- O6Os2Zn (P4_2/mnm, No. 136): hybrid DFT (HSE06) theoretical E_gap 1.48 eV